DFT results

GeSe2 in Fdd2, (100) surface, ending in half a plane of Ge over Se, from the bulk band edges
functional: r2SCAN+rVV10
ionization potential: 6.2 eV

Rb2AgAsS4 in P-1, (010) surface, ending in Rb over S, from the bulk band edges
functional: HSE
ionization potential: 4.6 eV

BaZnC₂N₄(100) surface in No. 61, Zn-terminated, with N beneath, from the bulk band edges
functional: HSE
ionization potential: 5.7 eV

Mg₅CaAs₄(0001) surface in No. 164, terminated by a half-occupied layer of Mg, with As beneath, from the bulk band edges
functional: r²SCAN
ionization potential: 3.8 eV

Pb₂NaIO₆(001) surface in No. 14, Pb-terminated, with O beneath, from the bulk band edges
functional: HSE
ionization potential: 6.3 eV

ordered GeTe₀.₇₅Se₀.₂₅(010) surface in No. 13, terminated by 2 Te, with 2 Ge beneath, from the bulk band edges
functional: HSE
ionization potential: 4.5 eV

stannite Cu2MnSnSe4 in I-42m, (110) surface, ending in Cu2Se1.5 (out of Cu2Se2) over MnSnSe2, from the bulk band edges
functional: r²SCAN
ionization potential: 5.5 eV

BaB₂S₄(010) surface in No. 9, S-terminated, with Ba beneath, from the bulk band edges
functional: HSE
ionization potential: 6.2 eV

IrIn₆O₁₂(213̄4) surface in No. 148, O-terminated, with In₆IrO₁₀ beneath, from the bulk band edges
functional: HSE
ionization potential: 7.2 eV

Ga₂SrS₄(010) surface in No. 66, terminated by a half-occupied layer of Sr, with S beneath, from the bulk band edges
functional: HSE
ionization potential: 5.0 eV

MgSe2O5 in Pbcn, (010) surface, ending in 2 O over 2 Se and MgO3, from the bulk band edges
functional: r²SCAN
ionization potential: 6.6 eV

Sr3SbP in Pnma, (001) surface, ending in 2 Sr over Sr, from the bulk band edges
functional: r2SCAN+rVV10
ionization potential: 3.1 eV

Ca₂GeO₄(110) surface in No. 62, GeO-terminated, with 2 O and O beneath, from the bulk band edges
functional: r²SCAN
ionization potential: 6.7 eV

Sr2VO4 in Pna21, (100) surface, ending in O over Sr, SrO, SrO, VO, O, O, VO, SrO, SrO, Sr, O, SrO2, V, O, O, V and SrO, from the bulk band edges
functional: HSE
remark: The ionisation energy lies outside the usual range, so it may be wrong
ionization potential: 2.7 eV

Ga₂CaAs₂(0001) surface in No. 194, Ga-terminated, with As beneath, from the bulk band edges
functional: HSE
ionization potential: 4.1 eV

C₁₀H₁₅CaNO₉P₂(010) surface in No. 2, H-terminated, with O, 3 H, H₂O₂, H, C₂H and CaC₄HO₄ beneath, from the bulk band edges
functional: HSE
ionization potential: 7.5 eV

SnCuLa₃S₇(101̄0) surface in No. 173, S-terminated, with S and La beneath, from the bulk band edges
functional: r²SCAN
ionization potential: 5.7 eV

YAgZrS4 in Imma, (001) surface, ending in Zr2S4 over Ag, from the bulk band edges
functional: HSE
ionization potential: 6.2 eV

BeCdS₂(001) surface in No. 122, terminated by Be (out of CdBe), with 2 S beneath, from the bulk band edges
functional: r²SCAN
ionization potential: 6.3 eV

TiGa₄O₈(201̄) surface in No. 12, O-terminated, with Ga beneath, from the bulk band edges
functional: r²SCAN
ionization potential: 9.0 eV

ordered Mg₀.₈Cd₀.₂Te(101̄0) surface in No. 156, Mg₃Cd₂Te₅-terminated, with Mg₅Te₅ beneath, from the bulk band edges
functional: r2SCAN+rVV10
ionization potential: 5.9 eV

BeCN₂(310) surface in No. 122, Be-terminated, with N beneath, from the bulk band edges
functional: HSE
ionization potential: 7.8 eV

MgSnB₂O₆(011̄2) surface in No. 148, terminated by a half-occupied layer of B₂O₂, with 2 O beneath, from the bulk band edges
functional: r²SCAN
ionization potential: 8.6 eV

Ag2PdF4 in I4/mmm, (301) surface, ending in AgF2 over Pd, from the bulk band edges
functional: r²SCAN
ionization potential: 6.3 eV